According to r2SCAN, a NiAs-type platinum monobismuthide(11-20) slab (4.4 Å slab) (remark: doubtful) has a density of states within about 0.2 eV of the Fermi level of 0.441 states/eV per atom.

According to PBEsol, a neutral N vacancy (V_N) (5-fold site) in Ta4N5 (I4/m) (36-atom supercell, Ta-rich conditions) has a formation energy of 0.59 eV.